First-principles data

At the rev-vdW-DF2 level, CH$_{3}$CH$_{2}$OH(a) → CH$_{2}$CH$_{2}$OH(a) + H(a) on Ru(0001) precovered with 1.3 2,4-dimethylpentadienyl/nm² (1.59 nm² cell, dmpd: 2,4-dimethylpentadienyl) (remark: this method missed its lab check on clean surfaces' barriers; the clean surface's cell may differ in width) shows a transition-state energy relative to that on the clean surface, both referenced to the gas phase of 0.20 eV.

At the PBE0-D3(BJ)/SMD//B3LYP-D4 level, the rupture of the Si–N bond of Si(NH$_{2}$)F$_{2}$-N(SiH$_{3}$)$_{2}$ (a molecular model of silicon nitride) by the OH⁻ anion together with the N(CH$_{3}$)$_{4}$⁺ cation in water (3 further explicit waters, etchant at 1 mol/L, its parts already together, associative path) (remark: this method missed its lab check; the change with temperature is unreliable; ωB97M-V's Si-N barriers are far below those from measured etch rates) shows a per-bond log10 TST rate (rate in s⁻¹) for 1 M preassociated etchant at T = 80 °C of 3.0.

At the spin-polarized r2SCAN+rVV10 on geometries relaxed without spin level, a shorted capacitor of polar (Pca21) Hf0.5Zr0.5O2 (001) between RuAl(110) electrodes (8 cation planes thick, ordered alloy, CsCl-type RuAl strained to fit the film, abrupt single-domain model, polarization counted from cubic fluorite, with 1/2 O removed and 1/2 N added for each outermost cation at its top interface, at the bottom electrode) (remark: the same calculation in r2SCAN+rVV10 missed its lab check; includes any change in the interface's bonding) shows a change in electron Schottky barrier height on polarization reversal (P away from minus toward the electrode) of -0.02 eV.

At the optB88-vdW//rev-vdW-DF2 level, SiHCl$_{3}$* → SiHCl$_{2}$* + Cl* on CoSi$_{2}$(111), Si-terminated, 1.3 iPr-amd nm⁻² precoverage (1.49 nm² cell, iPr-amd: N,N'-diisopropylacetamidinate) (remark: not checked against measurements) shows a reaction energy with each species adsorbed separately of -0.89 eV.

At the r2SCAN+rVV10 level, a substrate-free (0001) slab of 4 cation planes cut from hexagonal La$_{2}$O$_{3}$ (space group P-3m1) (indexed on a 3.9 × 3.9 × 6.1 Å cell, 2×2 cell, with 3 HCl taken up on each face per 53 Å² cell) (remark: not checked against measurements; the film left that phase as it relaxed, and what it became depends on the search; the phase may yet survive in DFT) shows a mean bond length of OH bound to 4 cations (inside the film) of 2.65 Å, a mean Bader charge of OH bound to 4 cations (inside the film) of -0.78 e, a mean bond length of OH bound to 5 cations (inside the film) of 2.71 Å and a mean Bader charge of OH bound to 5 cations (inside the film) of -0.78 e.

According to transition-state theory with Eckart tunneling on ωB97M-V//ωB97X-D3(BJ), the gas-phase abstraction SiH2I2 + NH2 → SiHI2 + NH3 has a log10 of the per-collision reaction probability at 100 °C in the high-pressure limit of -5.0, a log10 of the per-collision reaction probability at 200 °C in the high-pressure limit of -4.7, a log10 of the per-collision reaction probability at 300 °C in the high-pressure limit of -4.5 and a log10 of the per-collision reaction probability at 400 °C in the high-pressure limit of -4.4.

At the DD-r2SCAN level, Ta replacing Al (TaAl) in sapphire (aluminum(III) oxide) (net spin 1 μB at charge -3 and 0 μB at charge -4, in a metastable form at charge -3) (remark: one charge is never the lowest (negative U); an unsure charge correction) shows an E(3−/4−) - E$_{VBM}$ of 8.20 eV and an E$_{CBM}$ - E(3−/4−) of 1.95 eV.

According to r²SCAN, an O atom (bonded to 2 Ga and 1 Zn; 2.76 Å from the defect) at interstitial H (charge -1; as a hydroxyl; nearest metals Ga at 2.4 Å, Ga at 2.5 Å, Ga at 2.6 Å, Ga at 2.6 Å and Ga at 2.9 Å) in amorphous Ga-Zn oxide (Ga:Zn = 5:1) (remark: such values missed their lab check; a learned potential made the glass; metals trap two of the electrons; includes a lasting rearrangement of the glass) has a ¹⁷O quadrupolar coupling constant C_Q of -3.63 MHz and an electric field gradient asymmetry parameter of 0.74.

According to binary-encounter-Bethe (BEB) theory on G0W0 levels//ωB97X-D3(BJ), gaseous GeH2Me2 (name: dimethylgermane) (remark: not checked against measurements) has an E(σ$_{max}$) for electron-impact ionization of 66 eV.

According to HISS, a normal Si-Si bond near the interface between SiO$_{2}$ and Si$_{0.75}$Ge$_{0.25}$(001) strained to the Si lattice constant (1.6 Å into the Si0.75Ge0.25 from interface 1, total charge 0, reaction: Si-Si + H2S → Si-SH + H-Si) (remark: one path at one site in one model; an end point may not be fully relaxed; the reactants have a lower arrangement; the products have a lower arrangement; not checked against measurements) has an energy difference between final and initial states, E$_{f}$ − E$_{i}$ of 1.10 eV.

At the r²SCAN level, an In atom (bonded to 5 O; to 6 O without the defect; 2.91 Å from the defect) at interstitial H (charge -1; as a hydroxyl; nearest metals Zn at 2.5 Å, Ga at 2.7 Å, In at 2.7 Å, Zn at 2.7 Å and In at 2.9 Å) in non-crystalline In–Ga–Zn oxide with [In]:[Ga]:[Zn] = 3:1:1 (remark: not checked against measurements; a learned potential made the glass; it may ionize in a larger cell; metals trap two of the electrons, and in HSE06 such forms are almost never as stable as charge +1; without the cell's charged background, about 0.2 eV higher per unit of positive charge; with the core hole its sign may differ) shows an initial-state In 1s core-level binding energy shift relative to the In average in the defect-free film of -0.27 eV and a defect-induced initial-state shift in the In 1s binding energy of the same atom of 0.18 eV.

According to HSE06 on r2SCAN geometries, a Zn atom (bonded to 5 O; 3.80 Å from the defect) at an O vacancy holding two H (charge 0; as two H on metals; the missing O was bonded to 1 In and 2 Ga; nearest metals Ga at 2.0 Å, In at 2.1 Å, Ga at 2.5 Å, In at 3.0 Å and Ga at 3.4 Å) in non-crystalline In–Ga–Zn oxide with [In]:[Ga]:[Zn] = 2:3:1 (remark: such values missed their lab check; a learned potential made the glass) has a ⁶⁷Zn C_Q of 19.1 MHz.